* Ba$_3$Lu$_2$IrO$_9$ (space group P-3m1): r²SCAN net magnetic moment μ 0.0 μB per atom
* ordered Ta$_{2.5}$Nb$_{2.5}$Mo (space group C2/m): r²SCAN NN Ta–Mo separation 2.76 Å, NN Nb–Mo separation 2.78 Å, smallest niobium–niobium separation d$_{min}$ 2.80 Å, smallest tantalum–tantalum separation d$_{min}$ 2.85 Å
* MnCo$_2$NiN (space group P4/mmm): r²SCAN partial DOS of Mn 3d states at E$_F$ per eV and Mn atom 0.27, partial DOS of Co 3d states at E$_F$ per eV and Co atom 0.81, partial DOS of Ni 3d states at E$_F$ per eV and Ni atom 0.59, partial DOS of N 2p states at E$_F$ per eV and N atom 0.19
* CuTaO$_3$ (space group C2/m): r²SCAN elastic tensor component C$_{11}$ 124 GPa, elastic tensor component C$_{12}$ 47.4 GPa, elastic tensor component C$_{13}$ 58.1 GPa, elastic tensor component C$_{22}$ 110 GPa, elastic tensor component C$_{23}$ 42.4 GPa, elastic tensor component C$_{33}$ 194 GPa
* IrPd2In4 (space group I4/mmm): r²SCAN g(E$_F$) 0.58 per eV per atom
* CaCu5-type YCu5 (space group P6/mmm): r²SCAN shear modulus G 47.4 GPa, Young's modulus 126 GPa, Poisson's coefficient ν 0.33, density 7.74 g/cm3, K 123 GPa, Ranganathan–Ostoja-Starzewski anisotropy index 0.06
* HgIn$_2$NpCl$_6$ (space group R3): r2SCAN+rVV10 shifted to the HSE06 gap refractive index in the long-wavelength limit 2.01, high-frequency dielectric constant 4.03, RI at 589 nm 2.31, long-wavelength Δn 0.108, 589 nm birefringence 0.291, E$_{onset}$ (direct absorption, α = 1/μm) 2.12 eV
* C$_{12}$H$_{11}$BrO$_4$ (space group P-1): r2SCAN+rVV10 bulk modulus B$_0$ 14 GPa
* Ba$_2$SrNp$_3$N$_8$ (space group R3m): r²SCAN average volume per atom 19 Å³ per atom
* Y4CuTe2Se (space group P2/m): r2SCAN+rVV10 elastic tensor component C$_{11}$ 114 GPa, elastic tensor component C$_{12}$ 36.8 GPa, elastic tensor component C$_{13}$ 49.3 GPa, elastic tensor component C$_{22}$ 116 GPa, elastic tensor component C$_{23}$ 51.5 GPa, elastic tensor component C$_{33}$ 102 GPa
* Ca$_2$CuAu$_2$ (space group Immm): r²SCAN lightness in the CIE L*a*b* color space 84, CIE 1976 a* coordinate -1, CIELAB b* 15, chroma (C*$_{ab}$) 15
* YbPd3 (space group Pm-3m): r²SCAN average partial charge on ytterbium by Bader partitioning 1.53 e, average partial charge on palladium by Bader partitioning -0.51 e
* Ca$_2$Au (space group Pnma): r²SCAN g(E$_F$) 0.70 per eV per atom
* BaLa$_3$Au$_4$ (space group Pm): r²SCAN smallest gold–gold separation d$_{min}$ 3.07 Å, NN La–Au separation 3.13 Å, NN Ba–Au separation 3.21 Å
* Mn$_2$Co$_2$RhPtAl$_2$ (space group P-4m2): r²SCAN calculated electronic band gap 0.0 eV
* NbAgZn$_2$ (space group P4/mmm): r²SCAN g(E$_F$) 0.36 per eV per atom
* KBe$_2$PH$_2$ (space group Cmcm): r²SCAN average partial charge on potassium by Bader partitioning 0.82 e, average partial charge on beryllium by Bader partitioning 1.63 e, average partial charge on phosphorus by Bader partitioning -2.33 e, average partial charge on hydrogen by Bader partitioning -0.87 e
* InTeCl (indium telluride chloride) (space group P2$_1$/c): r2SCAN+rVV10 effective hole mass for density of states calculations 2.0 m0, effective density of states in the valence band at 300 K 7e+19 cm⁻³, valence-band separation E$_{v1}$ − E$_{v2}$ 0.01 eV
* C$_{20}$H$_{22}$Ag$_2$F$_{12}$O$_4$S$_4$ (space group P-1): r2SCAN+rVV10 4d-projected electron count per Ag site in the occupied bands 9.9, centroid of the occupied Ag 4d PDOS (E$_{VBM}$ = 0) -2.21 eV, 1s-projected electron count per H site in the occupied bands 0.7, centroid of the occupied H 1s PDOS (E$_{VBM}$ = 0) -5.60 eV, 2p-projected electron count per C site in the occupied bands 2.5, centroid of the occupied C 2p PDOS (E$_{VBM}$ = 0) -5.80 eV
* TiNi$_4$Pt (space group P6/mmm): r²SCAN absorptive part of the interband relative permittivity at 0.5 eV 58, absorptive part of the interband relative permittivity at 0.75 eV 71, absorptive part of the interband relative permittivity at 1 eV 55, absorptive part of the interband relative permittivity at 1.25 eV 53, absorptive part of the interband relative permittivity at 1.5 eV 37, absorptive part of the interband relative permittivity at 2 eV 40
* Cr$_3$VTe$_8$ (space group P-1): r2SCAN+rVV10 formation enthalpy -0.4 eV atom⁻¹
* Ti4AuGaN2 (space group P-6m2): r²SCAN partial DOS of Ti 3d states at E$_F$ per eV and Ti atom 0.86, partial DOS of Au 5d states at E$_F$ per eV and Au atom 0.16, partial DOS of Ga 4s states at E$_F$ per eV and Ga atom 0.009, partial DOS of Ga 4p states at E$_F$ per eV and Ga atom 0.14, partial DOS of N 2p states at E$_F$ per eV and N atom 0.037
* MnGa$_2$Se$_4$ (manganese gallium selenide) (space group I-42m): r²SCAN Ga quadrupolar coupling constant C$_Q$ (absolute value) 1.04 MHz, highest Ga NQR frequency 0.518 MHz, principal EFG component V$_{zz}$ at the Se site -23.5 ×10²¹ V/m², selenium electric field gradient (EFG) asymmetry parameter 0.59
* Pt(NH$_3$)$_2$(NO$_2$)$_2$ (space group C2/m): r2SCAN+rVV10 valence-band separation E$_{v1}$ − E$_{v2}$ 0.16 eV
* HfMoZn$_4$ (space group F-43m): r²SCAN principal EFG component V$_{zz}$ at the Hf site 0.00 ×10²¹ V/m², principal EFG component V$_{zz}$ at the Mo site 0.00 ×10²¹ V/m², principal EFG component V$_{zz}$ at the Zn site 5.24 ×10²¹ V/m², zinc electric field gradient (EFG) asymmetry parameter 0.00, Zn quadrupolar coupling constant C$_Q$ (absolute value) 15.5 MHz, highest Zn NQR frequency 4.64 MHz
* CrVSe$_4$ (space group P2/m): r2SCAN+rVV10 V quadrupolar coupling constant C$_Q$ (absolute value) 3.14 MHz, highest V NQR frequency 0.639 MHz
* La$_2$Ru$_2$Ga (space group Cmce): r²SCAN reflectance at a wavelength of 450 nm 55 %, reflectance at a wavelength of 550 nm 55 %, reflectance at a wavelength of 633 nm 57 %, reflectance at a wavelength of 650 nm 58 %
* Sr$_2$SiO$_4$ (strontium orthosilicate) (space group Fddd): r²SCAN Pugh's ratio B/G 3.03, longitudinal wave velocity 5.62 km/s, shear-wave speed c$_s$ 2.69 km/s, average speed of sound 3.03 km/s, θ$_D$ 365 K, κ$_{ph}$,min 1.0 W/m·K
* GdFe$_2$Ge$_2$ (space group I4/mmm): r²SCAN average volume per atom 17 Å³ per atom
* Ca6PdO8 (space group Fm-3m): r²SCAN valence-band separation E$_{v1}$ − E$_{v2}$ 0.00 eV
* Ag$_3$PoF$_7$ (space group Cm): r²SCAN formation energy relative to the convex hull 0.0 meV/atom, E$_{coh}$ 3.26 eV atom⁻¹, density 6.50 g/cm3, ΔE$_f$ with SOC -1.640 eV atom⁻¹
* KCuNpCl6 (space group P-31c), 237Np Mössbauer spectrum: r2SCAN+rVV10 Np IS vs. NpAl$_2$ -2 mm/s